compound, case, method, remark, initial-state chemical shift of the O 1s binding energy from its mean in the defect-free film [eV], "ΔEB(O 1s, initial state) with respect to the same site in the defect-free cell [eV]"
a-In–Ga–Zn–O with cation ratio In:Ga:Zn = 4:2:3, "O atom (bonded to 1 Ga and 2 Zn; 2.89 Å from the defect) at interstitial H (charge -1; as H on metal; nearest metals In at 1.9 Å, In at 1.9 Å, Ga at 2.8 Å, Ga at 2.9 Å and In at 3.2 Å)", DFT-r2SCAN, "not checked against measurements; a learned potential made the glass; usually not the lowest form at this charge; without the cell's charged background, about 0.2 eV higher per unit of positive charge; with the core hole its sign may differ", -0.59, -0.08
In2O3 with an amorphous structure, "O atom (bonded to 4 In; 3.23 Å from the defect) at an O vacancy holding two H (charge 0; as two H on metals; the missing O was bonded to 4 In; nearest metals In at 2.0 Å, In at 2.1 Å, In at 2.9 Å, In at 3.2 Å and In at 3.6 Å)", DFT-r2SCAN, not checked against measurements; a learned potential made the glass; the structure isn't a minimum in HSE06; with the core hole its sign may differ, 0.71, 0.18
amorphous InGaZnO4 of low density (5.24 g/cm³), "O atom (bonded to 2 In and 1 Zn; 2.83 Å from the defect) at interstitial H (charge -1; as H on metal; nearest metals In at 1.8 Å, Zn at 2.0 Å, Zn at 2.4 Å, Zn at 2.5 Å and In at 3.2 Å)", DFT-r2SCAN, "not checked against measurements; a learned potential made the glass; usually not the lowest form at this charge; without the cell's charged background, about 0.2 eV higher per unit of positive charge; with the core hole its sign may differ", -0.88, -0.27
amorphous In-Zn oxide (In:Zn = 1:3), "O atom (bonded to 3 In and 1 Zn; to 3 In and 2 Zn without the defect; 2.62 Å from the defect) at an O vacancy (charge +2; the missing O was bonded to 3 In and 1 Zn; nearest metals In at 2.0 Å, In at 2.2 Å, In at 2.6 Å, Zn at 2.8 Å and Zn at 2.9 Å)", DFT-r2SCAN, "not checked against measurements; a learned potential made the glass; includes a lasting rearrangement of the glass; without the cell's charged background, about 0.2 eV higher per unit of positive charge; with the core hole its sign may differ", 0.13, 0.18
a-In–Ga–Zn–O with cation ratio In:Ga:Zn = 1:3:6, "O atom (bonded to 1 In, 1 Ga and 1 Zn; 2.96 Å from the defect) at interstitial H (charge -1; as a hydroxyl; nearest metals Ga at 2.3 Å, Zn at 2.4 Å, Zn at 2.5 Å, Zn at 2.6 Å and Zn at 2.6 Å)", DFT-r2SCAN, "not checked against measurements; a learned potential made the glass; metals trap two of the electrons, and in HSE06 such forms are almost never as stable as charge +1; includes a lasting rearrangement of the glass; without the cell's charged background, about 0.2 eV higher per unit of positive charge; with the core hole its sign may differ", 0.08, 0.18
amorphous gallium zinc oxide with an atomic Ga:Zn ratio of 5:1, "O atom (bonded to 3 Ga; 3.53 Å from the defect) at interstitial H (charge -1; as a hydroxyl; nearest metals Zn at 2.4 Å, Ga at 2.4 Å, Ga at 2.9 Å, Ga at 3.1 Å and Ga at 3.6 Å)", DFT-r2SCAN, "not checked against measurements; a learned potential made the glass; metals trap two of the electrons, and in HSE06 such forms are almost never as stable as charge +1; includes a lasting rearrangement of the glass; without the cell's charged background, about 0.2 eV higher per unit of positive charge; with the core hole its sign may differ", -0.01, 0.26
a-In–Ga–Zn–O with cation ratio In:Ga:Zn = 2:1:1, "O atom (bonded to 1 In and 3 Ga; 3.06 Å from the defect) at an O vacancy (charge 0; the missing O was bonded to 2 Ga and 1 Zn; nearest metals Zn at 1.5 Å, Ga at 1.6 Å, Ga at 2.3 Å, Ga at 2.5 Å and Ga at 3.4 Å)", DFT-r2SCAN, not checked against measurements; a learned potential made the glass; with the core hole its sign may differ, -0.06, -0.10
amorphous In-Ga-Zn oxide (In:Ga:Zn = 3:1:2), "O atom (bonded to 2 In, 1 Ga and 1 Zn; 3.30 Å from the defect) at an O vacancy (charge +2; the missing O was bonded to 1 In, 2 Ga and 1 Zn; nearest metals Zn at 2.0 Å, In at 2.1 Å, Ga at 2.2 Å, Ga at 2.3 Å and In at 3.7 Å)", DFT-r2SCAN, "not checked against measurements; a learned potential made the glass; includes a lasting rearrangement of the glass; without the cell's charged background, about 0.2 eV higher per unit of positive charge; with the core hole its sign may differ", 0.20, 0.07
amorphous gallium zinc oxide with an atomic Ga:Zn ratio of 1:1, "O atom (bonded to 2 Ga and 1 Zn; 3.15 Å from the defect) at an O vacancy holding one H (charge +1; as H on metal; the missing O was bonded to 2 Ga and 2 Zn; nearest metals Ga at 1.8 Å, Zn at 2.0 Å, Ga at 2.5 Å, Zn at 2.7 Å and Zn at 2.9 Å)", DFT-r2SCAN, "not checked against measurements; a learned potential made the glass; without the cell's charged background, about 0.2 eV higher per unit of positive charge; with the core hole its sign may differ", -0.39, 0.01
a-In–Ga–Zn–O with cation ratio In:Ga:Zn = 1:1:4, "O atom (bonded to 1 In and 2 Zn; 3.24 Å from the defect) at an O vacancy (charge +2; the missing O was bonded to 1 In, 1 Ga and 1 Zn; nearest metals In at 2.2 Å, Zn at 2.3 Å, Ga at 2.8 Å, Zn at 3.1 Å and Zn at 3.4 Å)", DFT-r2SCAN, "not checked against measurements; a learned potential made the glass; without the cell's charged background, about 0.2 eV higher per unit of positive charge; with the core hole its sign may differ", 0.13, 0.01
amorphous indium gallium oxide with an atomic In:Ga ratio of 1:5, "O atom (bonded to 1 In and 2 Ga; 3.80 Å from the defect) at an O vacancy holding one H (charge -1; as H on metal; the missing O was bonded to 3 Ga; nearest metals Ga at 2.1 Å, Ga at 2.2 Å, Ga at 2.3 Å, Ga at 3.1 Å and Ga at 3.7 Å)", DFT-r2SCAN, "not checked against measurements; a learned potential made the glass; metals trap two of the electrons, and in HSE06 such forms are almost never as stable as charge +1; includes a lasting rearrangement of the glass; without the cell's charged background, about 0.2 eV higher per unit of positive charge; with the core hole its sign may differ", -0.82, -0.57
amorphous In-Ga-Zn oxide (In:Ga:Zn = 2:2:1), "O atom (bonded to 3 In; 3.53 Å from the defect) at interstitial H (charge +1; as a hydroxyl; nearest metals Ga at 2.4 Å, Zn at 2.6 Å, In at 2.7 Å, Ga at 2.8 Å and In at 2.9 Å)", DFT-r2SCAN, "not checked against measurements; a learned potential made the glass; without the cell's charged background, about 0.2 eV higher per unit of positive charge; with the core hole its sign may differ", -0.17, -0.06